Calculated properties

Within PET-OMat-S (machine-learned potential), tetragonal Co3Ag2 (I4/mmm, No. 139) is found to have a bulk modulus of 119 GPa.